Simulation summary

Compound; Case; Method; Remark; Result
heterostructure of monolayer GaS on polar monolayer α-In2Se3; GaS (2×2) rotated 30° on the four-coordinate face of the polar monolayer (√3×√3), the latter strained to match and polarized toward the interface; r2SCAN+rVV10; not checked against measurements; "conduction band offset of GaS relative to the polar layer 0.656 eV; energy of the GaS conduction band bottom minus the vacuum energy under the polar layer -5.070 eV"
HfSe2 monolayer on a polar CuInP2Se6 monolayer; √3×√3 on 1×1, 30° twist, polar layer lattice-matched by strain, its polarization P directed toward HfSe2, contact at its Cu-side surface; optB86b-vdW; not checked against measurements; "conduction band offset of HfSe2 relative to the polar layer -0.466 eV; energy of the HfSe2 conduction band bottom minus the vacuum energy under the polar layer -5.355 eV"
pseudomorphic In0.5Al0.5As/In0.5Ga0.5As(001) heterostructure; heterointerface 1; HISS; "the alloy is an ordered stand-in; not checked against measurements"; conduction band offset (CBM of In0.5Al0.5As less that of In0.5Ga0.5As) 0.63 eV
pseudomorphic In0.5Ga0.5P/GaAs(001) heterostructure; heterointerface 1; r2SCAN; "the alloy is an ordered stand-in; not checked against measurements"; conduction band offset (CBM of In0.5Ga0.5P less that of GaAs) 0.20 eV
WS2 monolayer on a polar CuGaP2Se6 monolayer; commensurate 2×2/1×1 heterobilayer, strain applied to the polar layer, whose dipole points at WS2 on its Cu side; HSE06 on r2SCAN+rVV10 geometries; not checked against measurements; "conduction band offset of WS2 relative to the polar layer 0.363 eV; energy of the WS2 conduction band bottom minus the vacuum energy under the polar layer -4.128 eV"
a stack of pseudomorphic Si on Si0.75Ge0.25(001); interface 2; TASK; not checked against measurements; conduction band offset (CBM of Si less that of Si0.75Ge0.25) -0.22 eV
pseudomorphic In0.5Ga0.5As/InP(001) heterostructure; heterointerface 1; r2SCAN; "the alloy is an ordered stand-in; not checked against measurements"; conduction band offset (CBM of InP less that of In0.5Ga0.5As) 0.39 eV